Formula & Case & Theory & Remark & Activation barrier (from the adsorbed state) [eV] & Transition-state energy (relative to the separated reactants) [eV] & Reverse barrier (from the adsorbed products) [eV] & Overall barrier (largest rise from any state to a later one, desorption included) [eV] \\
\hline
F-covered α-cristobalite SiO2(101), 4.9 F per nm² & ligand transfer F* + PCl3 → Cl* + PFCl2, which hands Cl to a top Si atom (originally bonded to 3 O and 1 F), simulation cell with a 1.63 nm² cross-section parallel to the surface & r2SCAN+rVV10 & this method missed its lab check on barriers & 2.18 & 1.83 & 1.84 & 2.18 \\